Calculated properties

ScZnIn (space group #186), neutral Sc vacancy, 36-atom supercell, referenced to the pure elements by r2SCAN => ΔEf 2.7 eV
BaZn2Ga6 (space group #123), neutral Ga vacancy (10-fold site), 36-atom supercell, referenced to the pure elements by HSE06 (remark: doubtful: it includes the strain energy of another functional's geometry) => ΔEf -0.4 eV
W3Se2Te4 (space group #187), neutral W vacancy (next to 6 Te), 36-atom supercell, referenced to the pure elements by PBEsol (remark: doubtful: it includes the strain energy of another functional's geometry) => ΔEf 1.8 eV
Cd3ZnO4 (space group Cmmm), neutral Cd vacancy (site 2 of 2), 32-atom cell, from the pure elements by r2SCAN+D4 => ΔEf 4.5 eV
Y2Pt2Pd4B (space group I4/mmm), neutral Pd vacancy, 36-atom cell, from the pure elements by PBEsol => ΔEf 1.6 eV
Hg3SeTe2 (space group #156), neutral Hg antisite on the Se site (site 2 of 2), 36-atom supercell, referenced to the pure elements by r2SCAN+D3(BJ)-ATM (remark: doubtful: it includes the strain energy of another functional's geometry) => ΔEf 1.6 eV
D019 WIr3 (space group #194), neutral W vacancy, Ir-rich limit, 24-atom supercell by r2SCAN => ΔEf 1.2 eV
Mg6In8Ga (space group #148), neutral In vacancy (next to 1 Ga, 7 In and 5 Mg), 30-atom supercell, referenced to the pure elements by PBEsol => ΔEf 0.4 eV
CsLiMgS2 (space group #12), neutral Mg vacancy, 30-atom supercell, referenced to the pure elements by MACE-MPA-0 (machine-learned potential) => ΔEf 4.4 eV
WPtAl (space group #119), neutral Al vacancy (next to 4 Al, 4 Pt and 4 W), 24-atom supercell, referenced to the pure elements by HSE06 (remark: doubtful: it includes the strain energy of another functional's geometry) => ΔEf 2.9 eV
Ga4Al2BP7 (space group #160), neutral Ga vacancy (site 3 of 4), 56-atom supercell, referenced to the pure elements by LDA (remark: doubtful: it includes the strain energy of another functional's geometry) => ΔEf 4.3 eV
Sr4Mg3Al (space group #123), neutral Mg antisite on the Sr site (8-fold site), 32-atom supercell, referenced to the pure elements by PBEsol => ΔEf 0.4 eV